compound  symmetry  theory  net spin moment [μB per atom]
CaMg2N2  P-3m1  r2SCAN+rVV10  0.00